ring-C6 adsorbed on Al-terminated Al3Ta(110) (ring-C6: a ring of bare carbon atoms) was studied in optB88-vdW//rev-vdW-DF2 (remark: the same calculation in rev-vdW-DF2 missed its lab check), where its formation energy relative to CH4(g) and H2(g) equals 11.64 eV.
Within ωB97M-V//ωB97X-D3(BJ), the gas-phase dissociative ionization e⁻ + MoCpCl(CO)2 → MoCl(CO)2⁺ + Cp + 2 e⁻ (remark: not checked against measurements; a ground state's spin is unsure) is found to have a 0 K thermochemical threshold energy of 11.77 eV.